Task: estimate the DFT (PBEsol) result for L12 Fe3Ni in Pm-3m, #221.
Answer: K_0 179 GPa

Q: What does PBE0@PBE give for a freestanding sheet of monoclinic ZrSn3S8 in C2/m, #12 (2 monolayers)?
A: The computed lowest direct band-gap energy E_dir is 2.892 eV.

Q: What does WC give for hexagonal molybdenum mononitride in P63/mmc, #194?
A: The near-Fermi-level density of states (DOS, window half-width ≈ 0.4 eV) is 0.419 states/eV per atom.

Q: What does DFT (PBE) give for SnSiGe2 in P-4m2?
A: The mass density is 4.728 g/cm3, the mean nearest-neighbour distance is 2.514 angstrom, the avg. distance from Si to its 4 NNs is 2.472 angstrom and the avg. distance from Sn to its 4 NNs is 2.642 angstrom.